r²SCAN predicts that CrMn (space group P4/mmm, #123) has a shear modulus of 80.4 GPa and a Young's modulus of 187 GPa.
r²SCAN predicts that EuScNbB$_6$ (space group P6mm, #183) has a shear modulus of 179.6 GPa and a Young's modulus of 410 GPa.
r²SCAN gives EuOs$_2$P$_2$ (space group I4/mmm, #139) a shear modulus of 60.1 GPa and a Young's modulus of 149 GPa.
PBE gives Hf$_2$Ga$_7$ (space group P4/mmm, #123) a shear modulus of 33 GPa and a Young's modulus of 89 GPa.
r2SCAN+rVV10 gives Tl$_2$Cu$_2$SiTe$_4$ (space group Ibam, #72) a shear modulus of 10.3 GPa and a Young's modulus of 27.8 GPa.
r2SCAN+rVV10 gives Rb$_2$NaGaP$_2$ (space group Ibam, #72) a shear modulus of 16 GPa and a Young's modulus of 40 GPa.
r²SCAN gives HfNiSn half-Heusler a shear modulus of 86.5 GPa and a Young's modulus of 215 GPa. Measurements on it find a shear modulus of 65.9 GPa (half-Heusler, isotropic polycrystal, printed as c44, RUS) and a Young's modulus of 161.1 GPa (half-Heusler, polycrystal, hot-pressed, RUS).
r2SCAN+rVV10 gives Ba$_2$OTe (space group P4/nmm, #129) a shear modulus of 18 GPa and a Young's modulus of 47 GPa.
r²SCAN predicts that W$_4$Co$_2$Ni$_3$Be$_3$ (space group Amm2, #38) has a shear modulus of 141 GPa and a Young's modulus of 359 GPa.
r²SCAN gives MgS (space group F-43m) a shear modulus of 21.2 GPa and a Young's modulus of 57 GPa.
r²SCAN gives ScZrTi2As2 (space group I4mm) a shear modulus of 78 GPa and a Young's modulus of 194 GPa.
r2SCAN+rVV10 predicts that CsNaSe (space group P4/nmm, #129) has a shear modulus of 10 GPa and a Young's modulus of 26 GPa.